First-principles data

| Compound | Case | Functional | Remark | Enthalpy of mixing from the two-dimensional end members BN and AlN of the same structure type [meV atom⁻¹] |
|---|---|---|---|---|
| Al<sub>3</sub>BN<sub>4</sub> | two-dimensional structure | rVV10 | doubtful: it includes the strain energy of another functional's geometry | 196.2 |